Simulation summary

| Formula | Symmetry | Case | experiment | Method | Remark | Specific surface energy [J m⁻²] |
|---|---|---|---|---|---|---|
| CsCNSe(010) slab | Pnma | 9.5 Å film | - | HSE06 | - | 0.1 |
| Mo6Ag | Fmmm | (100) surface, 7.8 Å film | - | optPBE-vdW | doubtful: it includes the strain energy of another functional's geometry | 2.7 |
| ordered W0.5Mo0.5Ge2(010) slab | Cmmm | 12.3 Å film | - | PBEsol | - | 1.8 |
| copper zirconium phosphide CuZrP2 | P4/nmm | (100) face, 5.3 Å film | - | MS-B86bl | doubtful: it includes the strain energy of another functional's geometry | 1.4 |
| Ni2Sn | P63/mmc | (10-10) surface, 11.0 Å film | - | PBEsol | - | 1.7 |
| intermetallic Sr3MgIn(001) slab | Cmcm | 8.7 Å film | - | HSE06 | doubtful: it includes the strain energy of another functional's geometry | 0.5 |
| CaHOF(100) slab | Pmn21 | 10.6 Å film | - | SevenNet-0 (machine-learned potential) | - | 0.7 |
| SrAuSbSe3 | P21/m | (010) surface, 8.0 Å film | - | rMS-RPBEl | doubtful: it includes the strain energy of another functional's geometry | 0.0 |
| CoI2O6 | P21 | (001) surface, 9.3 Å film | - | HSE12 | doubtful: it includes the strain energy of another functional's geometry | 0.5 |
| Ge3C(100) slab | Imm2 | 9.3 Å film | - | AM05 | doubtful: it includes the strain energy of another functional's geometry | 0.0 |
| sodium lithium iridium oxide Na2Li2IrO4 | C2/m | (001) face, 12.0 Å film | - | MACE-MPA-0 (machine-learned potential) | - | 0.3 |
| intermetallic Zr2NiCu(010) slab | P21/m | 8.3 Å film | - | vdW-DF-C09 | doubtful: it includes the strain energy of another functional's geometry | 2.4 |
| Zr3GeO(100) slab | Cmcm | 7.0 Å film | - | PBEsol | - | 2.0 |
| Ti2FeCoSb2 | R3m | (11-20) surface, 8.2 Å film | - | PBEsol | - | 1.8 |
| YPt2Ge | P63/mmc | (11-20) surface, 10.8 Å film | - | PET-OMat-S (machine-learned potential) | - | 1.2 |
| intermetallic MoSn5(100) slab | I4/mcm | 7.1 Å film | - | PET-OMat-S (machine-learned potential) | - | 0.6 |
| BiO2 | C2/c | (001) surface, 6.6 Å film | - | PBEsol+D3(BJ) | doubtful: it includes the strain energy of another functional's geometry | 1.2 |
| D019 Ti3Al(10-10) slab | - | 14.8 Å film | - | LAK | doubtful: it includes the strain energy of another functional's geometry | 2.2 |
| MgNi2H3 | Cmce | (110) surface, 6.0 Å film | - | r2SCAN | - | 1.1 |
| intermetallic Sc4RuZn(101) slab | P4/mmm | 12.4 Å film | - | HSE06 | doubtful: it includes the strain energy of another functional's geometry | 1.6 |
| half-Heusler ZrRuSb(110) slab | - | 19.9 Å film | - | HSE06 | doubtful: it includes the strain energy of another functional's geometry | 1.4 |
| intermetallic Ag7In3(110) slab | C2/m | 8.1 Å film | - | HISS | doubtful: it includes the strain energy of another functional's geometry | 0.9 |
| intermetallic TaRh2(010) slab | Cmmm | 11.9 Å film | - | r2SCAN | - | 2.8 |
| CuPdBiSe3 | P212121 | (001) surface, 6.7 Å film | - | r2SCAN+D3(BJ)-ATM | - | 0.4 |
| K2Pb2Ge2O7(10-10) slab | P-3 | 10.0 Å film | - | MACE-MPA-0 (machine-learned potential) | - | 0.5 |
| ordered Ta0.375Nb0.625(110) slab | P4/mmm | 4.6 Å film | - | MACE-MPA-0 (machine-learned potential) | - | 2.1 |
| intermetallic LaY3Ag2(110) slab | P4/mmm | 10.1 Å film | - | vdW-DF3-opt1 | doubtful: it includes the strain energy of another functional's geometry | 1.0 |
| lanthanum arsenide LaAs2 | P21/c | (010) face, 13.7 Å film | - | r2SCAN | - | 0.8 |
| intermetallic BaMg2AgZn(100) slab | I4mm | 9.1 Å film | - | PBEsol | - | 0.7 |
| ZrTa2SiC4(11-20) slab | P3m1 | 6.7 Å film | - | PBEsol | - | 1.9 |
| Ga(110) slab | Cmcm | 10.5 Å film | Ga (Cmce): mean surface energy 0.767 J/m² (283 to 293 K) | MACE-MPA-0 (machine-learned potential) | - | 0.4 |
| MgB2S4(100) slab | I4/m | 13.5 Å film | - | r2SCAN+D3(BJ)-ATM | - | 0.5 |